When C₇H₇ClO₄ (space group P1̄) is calculated with HSE06, the calculated VBM–CBM gap is 3.62 eV.

When AlVWO₆ (space group P3̄1c) is calculated with HSE06, the calculated VBM–CBM gap is 2.56 eV.

When Li₂TlCeBr₆ (space group R3) is calculated with r2SCAN+U, the calculated VBM–CBM gap is 2.13 eV.

We ran r2SCAN on Co3FeS8 (space group R-3) and found that its calculated VBM–CBM gap is 0.00 eV.

When C₁₄H₁₅BrN₂O (space group P2₁) is calculated with r2SCAN+rVV10, the calculated VBM–CBM gap is 4.01 eV.

We ran HSE06 on Rb₂Ni₃InF₁₂ (space group R3̄m) and found that its calculated VBM–CBM gap is 0.00 eV.

When LaCoP₂ (space group P4/nmm) is calculated with r2SCAN, the calculated VBM–CBM gap is 0.00 eV.

We ran HSE06 on CdSb₂ (space group P3̄m1) and found that its calculated VBM–CBM gap is 0.00 eV.

When RbBaDyBr₆ (space group P3̄1c) is calculated with HSE06 (remark: 4f levels left out), the calculated VBM–CBM gap is 5.72 eV.

We ran HSE06 on Rb3LaPu2Se6 (space group C2/m) and found that its calculated VBM–CBM gap is 2.05 eV.

We ran r2SCAN on Ag₄Zn (space group C2/m) and found that its calculated VBM–CBM gap is 0.00 eV.

When PdF₄ (space group Fdd2) is calculated with HSE06, the calculated VBM–CBM gap is 2.98 eV.